{"compound": "orthorhombic SrZrO3(010)/cubic CsPbCl3(100) interface", "method": "r2SCAN+rVV10", "W_sep [J m-2]": 1.12, "minimum interfacial distance [Å]": 2.43, "interfacial dipole shift [eV]": -0.674}
{"compound": "amorphous Al0.7Si0.3ON0.43/4H-SiC gate stack", "method": "dielectric-dependent PBE0", "remark": "a learned potential made the glass", "computed band gap of the dielectric [eV]": 6.12}
{"compound": "cubic BaZrO3(110)/tetragonal CuAlS2(110) interface", "method": "r2SCAN+rVV10", "W_sep [J m-2]": 1.31, "minimum interfacial distance [Å]": 1.74, "interfacial dipole shift [eV]": -1.74}
{"compound": "orthorhombic Hf3AlN(021)/anti-bixbyite Mg3P2(110) stack", "method": "r2SCAN+rVV10 with HSE06 band edges", "remark": "this method failed a lab check: a barrier's change between two metals on one substrate", "n-type Schottky barrier height [eV]": 0.149, "p-type Schottky barrier height [eV]": 2.08}
{"compound": "monolayer WS2 on TiN(100)", "method": "r2SCAN+rVV10", "Wad (unrelaxed) [J m-2]": 0.620, "sheet-to-surface distance [Å]": 2.99, "work function Φ of the contact [eV]": 2.89, "vacuum level with the sheet relative to that without it [eV]": 1.09}
{"compound": "P63/mmc Ru(0001) on P-31m Ta2N(0001)", "method": "r2SCAN+rVV10", "W_sep [J m-2]": 6.30, "minimum interfacial distance [Å]": 2.49, "Φ(Ru) − Φ(Ta2N) [eV]": 0.292}
{"compound": "Lu3InO", "space_group": "Pm-3m", "method": "r2SCAN", "computed energy band gap [eV]": 0.00}
{"compound": "fluorite-type HgF2(111)/hexagonal WSe2(0001) heterostructure", "method": "r2SCAN+rVV10 with HSE06 band edges", "valence band offset of HgF2 with respect to WSe2 [eV]": -2.41, "conduction band offset of HgF2 with respect to WSe2 [eV]": -1.34}
{"compound": "hexagonal Dy(10-11)/cubic CaO(100) stack", "method": "r2SCAN+rVV10 with HSE06 band edges", "remark": "this method failed a lab check: a barrier's change between two metals on one substrate; 4f levels left out", "n-type Schottky barrier height [eV]": 0.537, "p-type Schottky barrier height [eV]": 4.77}
{"compound": "Fm-3m KCl(100) on Pnnm In4Se3(010)", "method": "r2SCAN+rVV10 with HSE06 band edges", "valence band offset of KCl with respect to In4Se3 [eV]": -2.84, "conduction band offset of KCl with respect to In4Se3 [eV]": 3.13}
{"compound": "Pm-3m KMgF3(100) on Cmce Bi2TeO6(010)", "method": "r2SCAN+rVV10", "W_sep [J m-2]": 1.06, "minimum interfacial distance [Å]": 2.06, "interfacial dipole shift [eV]": -0.881}
{"compound": "orthorhombic Sr3P4(010)/hexagonal CdSe(10-10) heterostructure", "method": "r2SCAN+rVV10 with HSE06 band edges", "valence band offset of Sr3P4 with respect to CdSe [eV]": 1.26, "conduction band offset of Sr3P4 with respect to CdSe [eV]": 1.30}
{"compound": "Sc3ZrO", "space_group": "P4/mmm", "method": "r2SCAN", "remark": "the crystal is unstable", "exothermicity of the reaction with Mg(s) [eV per Mg atom]": 0.77}
{"compound": "Zr2W3Si", "space_group": "P4332", "system": "(210) surface", "method": "r2SCAN", "vacuum work function [eV]": 4.00}
{"compound": "I4/mcm Ni2B(101) on Fm-3m CaO(100)", "method": "r2SCAN+rVV10", "minimum interfacial distance [Å]": 2.04, "interfacial dipole shift [eV]": 2.87}
{"compound": "YSc3O", "space_group": "P21/c", "method": "r2SCAN", "magnetization M [Bohr magnetons per atom]": 0.00}